Calculated properties

When an In atom (with a share of the trapped electrons; neighbours O at 2.09, 2.26 and 2.32 Å; nearest metal Zn at 2.60 Å; 3.84 Å from the defect) at interstitial H (charge -1; as a hydroxyl; nearest metals Ga at 2.4 Å, Zn at 2.5 Å, In at 2.6 Å, Zn at 2.7 Å and Ga at 3.1 Å) in amorphous In-Ga-Zn-O (In:Ga:Zn = 2:1:1) is calculated with DFT-r2SCAN (remark: not checked against measurements; a learned potential made the glass; metals trap two of the electrons, and in HSE06 such forms are almost never as stable as charge +1; includes a lasting rearrangement of the glass; without the cell's charged background, about 0.2 eV higher per unit of positive charge; with the core hole its sign may differ), the initial-state chemical shift of the In 1s binding energy from its mean in the defect-free film is 0.48 eV and the ΔE_B(In 1s, initial state) with respect to the same site in the defect-free cell is 0.35 eV.
We ran r2SCAN+rVV10 on rescaled rev-vdW-DF2 geometries on Si in place of one W atom 5.1 Å below the Si-terminated tetragonal WSi2(112) surface (remark: the same calculation in rev-vdW-DF2 missed its lab check on pure metals) and found that its substitutional energy of Si at the W site (μ_Si and μ_W from the pure solids) is 4.02 eV.
We ran ωB97M-V/SMD//B3LYP-D4 on the breaking of the Si-O bond in a cluster model of SiO₂, Si(OH)F₂-OSiH₃, on reaction with HF₂⁻ in the aqueous phase (4 added explicit waters, c(etchant) = 1 mol/L, along the associative path) (remark: this method missed its lab check) and found that its ΔE_el(separated reactants → reactant complex) is -31.6 kJ mol⁻¹, its ΔE_elec of TS1 (Si–F formation, 2 H transfers) vs. separated reactants is -34.9 kJ mol⁻¹, its ΔE_el (separated reactants → INT1 adduct) is -71.4 kJ mol⁻¹, its electronic energy of the second transition state relative to the separated reactants (Si-F forms and H transfer) is -41.7 kJ/mol, its electronic energy of the adduct intermediate IM2 with respect to the separated reactants is -74.2 kJ mol⁻¹ and its electronic energy of TS3 (H transfer) relative to the separated reactants is -74.2 kJ mol⁻¹.
When the polar Pca2₁ phase of ZrO₂ with 12.5 cat.% Er and compensating vacancies on 3.12% of O sites (fully relaxed, one Zr₂₈Er₄O₆₂ special quasirandom structure (SQS), single-domain, x_1 along the long axis and x_3 along P, with P referenced to fluorite) is calculated with r2SCAN+rVV10 (remark: not checked against measurements; a more distorted form of the stress-free polar phase is lower), the piezoelectric stress coefficient e33 is -1.06 C/m², the piezoelectric stress coefficient e31 is -0.37 C/m², the piezoelectric stress coefficient e32 is -1.31 C/m², the piezoelectric stress coefficient e15 is 0.03 C/m² and the piezoelectric stress coefficient e24 is 0.77 C/m².